| Formula | Symmetry | Case | Functional | Remark | Result |
|---|---|---|---|---|---|
| La2Ba2O5 | P21/c | - | HLE17 | doubtful | hole mass (harmonic mean over directions) 4.222 m_e |
| PbZnSeTe | Cc | on the lattice of CdZnSeTe | r2SCAN0 | - | theoretical smallest direct gap 2.213 eV |
| Pt6GeSi2 | Fmmm | biaxially strained by +1.6% in the (001) plane | DFT-r2SCAN | - | volume 16.2 Å³ per atom |
| CdBa2Se2F2 | P-4m2 | - | DFT-HSE06 | - | volume 25.2 Å³ per atom |
| Mg3Gd2Co2 | C2/m | - | BEEF-vdW | doubtful | density of states within about 0.2 eV of the Fermi level 0.732 states/eV per atom; spin polarisation near the Fermi level -0.46 %; largest spin moment on one atom 6.881 μB |
| SnRhHf | Pnma | - | HISS | - | volume 18.9 Å³ per atom |
| cubic sodium metatantalate | Pm-3m | - | DFT-HSE06 | doubtful | electron effective mass 0.41 electron masses |
| C12H12N2Te2 | P-1 | uniaxial strain ∥ [001]: -1.2% | HSE06+D3(BJ) | - | theoretical smallest direct gap 2.152 eV; hole mass (harmonic mean over directions) 1.271 m_e |
| In5CuPd4 | P3m1 | - | PET-OMat-S (machine-learned potential) | - | lowest optical phonon at the zone centre (negative if imaginary) 13.03 cm⁻¹ |
| AlNiCoTa | F-43m | - | PET-OMat-S (machine-learned potential) | - | volume 13.2 Å³ per atom |
| Lu2AsTe | P3m1 | - | PET-OMAD-S (machine-learned potential) | - | bulk modulus 57 GPa |
| Rb3CrS4 | I-43m | on the lattice of Rb3CrSe4 | N12 | - | magnetic moment 0.12 μB per atom |